AlN, complex of a native nitrogen interstitial and a boron-for-aluminum substitution (N(i)–B(Al)), charge +2, spin 1/2, about Cs symmetry, nucleus: N with 1 N at 1.41 Å and 3 Al at 1.94 to 2.21 Å, 1.41 Å from the atom with the most spin
functional: hybrid DFT (HSE06)
isotropic ¹⁴N hfcc: 2.08 MHz
¹⁴N anisotropic hyperfine constant b (A∥ = a + 2b): 7.47 MHz
e²Qq/h (¹⁴N): 5.55 MHz
quadrupole asymmetry parameter: 0.23
∫(ρ↑ − ρ↓) dV over the atom's Voronoi cell: 0.119 electrons
site-projected net spin of s character (PAW sphere): 0.002 electrons

BN (F-43m), vanadium (V, which isn't a vacancy) on B's site, charge -1, spin 3/2, about C3v symmetry, nucleus: N with 4 B at 1.53 to 1.57 Å, 4.03 Å from the atom with the most spin, mean of 3 alike
functional: hybrid DFT (HSE06)
isotropic ¹⁴N hfcc: 4.18 MHz
¹⁴N anisotropic hyperfine constant b (A∥ = a + 2b): 0.17 MHz
e²Qq/h (¹⁴N): -0.53 MHz
quadrupole asymmetry parameter: 0.04
∫(ρ↑ − ρ↓) dV over the atom's Voronoi cell: 0.009 electrons
site-projected net spin of s character (PAW sphere): 0.004 electrons